DFT results

- YInTe2Cl2, 2D form, +4.8% biaxial strain in its plane: DFT (PBE) hole effective mass mh* harmonically averaged over directions 0.882 m_e, strain energy Es 21.14 meV/atom, average in-plane stress (tensile positive) 1.251 N/m
- W3MoS8 (space group P-6m2): DFT (LDA) hole effective mass mh* harmonically averaged over directions 0.702 m_e